First-principles data

Formula & System & Functional & Remark & Result \\
\hline
InSb:Cd (F-43m, N_Cd = 2.3×10²⁰ cm⁻³, 1.56% of In sites) & periodic doping, neutral charge state, lattice vectors held at pristine r2SCAN+rVV10 values, SOC off & DFT (r2SCAN) & not checked against measurements & Fermi level position below the VBM in a rigid-band model of the undoped host with the same number of holes 0.128 eV; D(E$_{F}$) for rigid bands of the pure host at matched hole density 2.7e+21 per eV per cm³ \\
AlAs (F-43m) with Cd on 6.25% of the Al sites (1.4×10²¹ cm⁻³) & periodic array of neutral dopants, at the undoped r2SCAN lattice, no spin-orbit coupling & TASK on r2SCAN geometries & not checked against measurements & hole Fermi energy measured down from the top of the valence band 0.178 eV; energy difference between the conduction band edge and the Fermi level (E$_{c}$ − E$_{F}$) 2.519 eV \\
AlP:C (F-43m, N_C = 3.8×10²⁰ cm⁻³, 1.56% of P sites) & periodic charge-neutral doping, pristine r2SCAN lattice constants, SOC not included & DFT (r2SCAN) & not checked against measurements & hole Fermi energy measured down from the top of the valence band 0.077 eV; energy difference between the conduction band edge and the Fermi level (E$_{c}$ − E$_{F}$) 2.001 eV \\
GaAs:Mn (F-43m, N_Mn = 6.9×10²⁰ cm⁻³, 3.12% of Ga sites) & neutral dopants in a periodic supercell, lattice constants fixed at the undoped r2SCAN values, -43m site symmetry, without SOC & TASK on r2SCAN geometries & not checked against measurements; the Fermi level is uncertain & hole Fermi energy measured down from the top of the valence band 0.167 eV; energy difference between the conduction band edge and the Fermi level (E$_{c}$ − E$_{F}$) 1.690 eV \\
GaP:Ge (F-43m, N_Ge = 7.7×10²⁰ cm⁻³, 3.12% of P sites) & periodic charge-neutral doping, pristine r2SCAN lattice constants, SOC not included & LAK on r2SCAN geometries & not checked against measurements & Fermi level position below the VBM in a rigid-band model of the undoped host with the same number of holes 0.208 eV; D(E$_{F}$) for rigid bands of the pure host at matched hole density 5.7e+21 per eV per cm³ \\
GaSb (space group F-43m) doped with Mg to 1.1×10²¹ cm⁻³ (6.25% substitution of Ga) & periodic doping, neutral charge state, lattice vectors held at pristine r2SCAN+rVV10 values, SOC off & HSE06 on r2SCAN geometries & not checked against measurements & Fermi level position below the VBM in a rigid-band model of the undoped host with the same number of holes 0.386 eV; D(E$_{F}$) for rigid bands of the pure host at matched hole density 4.7e+21 per eV per cm³ \\
AlP (space group F-43m) doped with Mg to 1.5×10²¹ cm⁻³ (6.25% substitution of Al) & periodic charge-neutral doping, pristine r2SCAN lattice constants, SOC not included & HSE06 on r2SCAN geometries & not checked against measurements & hole Fermi energy measured down from the top of the valence band 0.172 eV; energy difference between the conduction band edge and the Fermi level (E$_{c}$ − E$_{F}$) 2.402 eV \\
arsenic-doped 2H-MoTe$_{2}$ (P63/mmc) at a doping level of 2.6×10²⁰ atoms/cm³ (1% Te-site substitution) & layered bulk, neutral dopants in a periodic supercell, undoped r2SCAN+rVV10 lattice parameters, without SOC & r2SCAN on r2SCAN+rVV10 geometries & not checked against measurements; the sampled k-points may miss some valleys & valence band maximum relative to the Fermi level in the undoped crystal with the same hole density and a uniform neutralising background 0.096 eV \\